Stillinger-Weber (force field) predicts that ordered Cd0.2Zn0.8S0.6Te0.4 in R3m, no. 160 (biaxial ε∥ = -0.75%, (11-20) plane) has an energy relative to the unstrained cell of 1.244 meV/atom and a mean in-plane stress, positive in tension of -1.105 GPa. r2SCAN meta-GGA predicts that Tl2LaAcSe2S2 in P2/m, no. 10 (+0.75% shear deformation between [010] and [100]) has an energy relative to the unstrained cell of 0.138 meV/atom and a shear stress of 0.183 GPa. PET-OMat-S (machine-learned potential) predicts that GaAuNi2 in P4/mmm, no. 123 (biaxial ε∥ = +1.2%, (001) plane) has an energy relative to the unstrained cell of 2.046 meV/atom and a mean in-plane stress, positive in tension of 2.036 GPa. DFT (PBEsol) predicts that ordered Ga0.5Al0.5P in P-4m2, no. 115 (uniaxial [100] strain of +1.5%) has an energy relative to the unstrained cell of 1.752 meV/atom and a uniaxial stress, positive in tension of 1.894 GPa. Stillinger-Weber (force field) predicts that ordered Zn0.5Cd0.25Hg0.25S0.75Se0.25 in Pm, no. 6 (biaxial ε∥ = -1.2%, (001) plane) has an energy relative to the unstrained cell of 2.473 meV/atom and a mean in-plane stress, positive in tension of -1.426 GPa. PET-OMat-S (machine-learned potential) predicts that MgMoN2 in P63/mmc (+0.8% biaxial strain in the (11-20) plane) has an energy relative to the unstrained cell of 1.938 meV/atom and a mean in-plane stress, positive in tension of 3.914 GPa. r2SCAN meta-GGA gives Al2PSb in Pmc21 (+1% biaxial strain in the (001) plane) an energy relative to the unstrained cell of 2.429 meV/atom and a mean in-plane stress, positive in tension of 1.556 GPa. PET-OMat-S (machine-learned potential) predicts that B2 AlRh (biaxial ε∥ = -2%, (111) plane) has an energy relative to the unstrained cell of 12.77 meV/atom and a mean in-plane stress, positive in tension of -7.779 GPa. rev-vdW-DF2 predicts that ordered In0.5Ga0.5As0.75Sb0.25 in P3m1, no. 156 (biaxial ε∥ = -0.5%, (0001) plane) has an energy relative to the unstrained cell of 0.509 meV/atom and a mean in-plane stress, positive in tension of -0.556 GPa. PBEsol+D3(BJ) gives In2Mg2O5 in R3m, no. 160 (+3% axial strain along [0001] at fixed cross-section) an energy relative to the unstrained cell of 7.003 meV/atom and a uniaxial stress, positive in tension of 5.608 GPa. DFT-LDA predicts that AlN in F-43m, no. 216 (uniaxial [111] strain of -1.5%) has an energy relative to the unstrained cell of 3.268 meV/atom and a uniaxial stress, positive in tension of -6.514 GPa. PET-OMat-S+D3(BJ) (machine-learned potential) gives orthorhombic SiS2 (uniaxial [100] strain of -0.5%) an energy relative to the unstrained cell of 0.055 meV/atom and a uniaxial stress, positive in tension of -0.149 GPa. r2SCAN meta-GGA gives ordered Ga0.5Al0.5Sb in R3m, no. 160 (biaxial ε∥ = +1.2%, (0001) plane) an energy relative to the unstrained cell of 3.103 meV/atom and a mean in-plane stress, positive in tension of 1.430 GPa. optPBE-vdW gives CaSn2 in P-3m1 (+4.5% uniaxial strain along [11-20], other dimensions held) (remark: doubtful) an energy relative to the unstrained cell of 11.22 meV/atom. DFT (PBEsol) predicts that BeO in P4_2/mnm, no. 136 (uniaxial [110] strain of -2%) has an energy relative to the unstrained cell of 3.025 meV/atom and a uniaxial stress, positive in tension of -6.776 GPa. r2SCAN meta-GGA gives Al3P2As in P3m1, no. 156 ((0001) in-plane biaxial strain of +2.25%, no out-of-plane cell relaxation) an energy relative to the unstrained cell of 13.70 meV/atom and a mean in-plane stress, positive in tension of 4.385 GPa. MACE-MPA-0 (machine-learned potential) predicts that AuCd-type IrMo (biaxial ε∥ = +1%, (001) plane) has an energy relative to the unstrained cell of 6.335 meV/atom and a mean in-plane stress, positive in tension of 6.646 GPa. EAM (force field) gives Zr2TiAu in P4/mmm (-1.6% biaxial strain in the (100) plane) an energy relative to the unstrained cell of 4.923 meV/atom and a mean in-plane stress, positive in tension of -2.331 GPa. r2SCAN meta-GGA predicts that ordered In0.5Al0.5P in P-4m2, no. 115 (biaxial ε∥ = -3%, (100) plane) has an energy relative to the unstrained cell of 20.79 meV/atom and a mean in-plane stress, positive in tension of -4.882 GPa. r2SCAN+D3(BJ)-ATM predicts that Al6Si5 in R-3c, no. 167 ((0001) in-plane biaxial strain of -2.4%, no out-of-plane cell relaxation) has an energy relative to the unstrained cell of 14.06 meV/atom and a mean in-plane stress, positive in tension of -5.160 GPa. HSE06 hybrid DFT predicts that NiPtCu8 in P4/m (+1.6% biaxial strain in the (001) plane, other dimensions held) has an energy relative to the unstrained cell of 5.730 meV/atom and a mean in-plane stress, positive in tension of 4.576 GPa. r2SCAN+SOC predicts that ordered PbS0.5Se0.25Te0.25 in P4mm, no. 99 (uniaxial [100] strain of +4.5%) has an energy relative to the unstrained cell of 8.913 meV/atom and a uniaxial stress, positive in tension of 2.101 GPa. rev-vdW-DF2 gives 2H-WSe2 (uniaxial [11-20] strain of +0.5%) an energy relative to the unstrained cell of 0.178 meV/atom and a uniaxial stress, positive in tension of 0.890 GPa. vdW-DF2 gives hexagonal InN (uniaxial [11-20] strain of -2.4%) an energy relative to the unstrained cell of 4.503 meV/atom and a uniaxial stress, positive in tension of -3.461 GPa.